DFT results

(11-20)-oriented PdInSn surface (space group P3m1), 3.4 Å thick film / PBE / E$_{vac}$ − E$_{F}$: 4.15 eV
(11-20)-oriented ZrTi$_{2}$ surface (space group P-6m2), 7.0 Å thick film / LDA / E$_{vac}$ − E$_{F}$: 4.39 eV
(001)-oriented epsilon-AuSn$_{2}$ surface, 11.8 Å thick film / PBEsol / E$_{vac}$ − E$_{F}$: 4.35 eV
VSn$_{2}$SSe$_{5}$, sheet / PBE (remark: doubtful) / E$_{vac}$ − E$_{F}$: 5.70 eV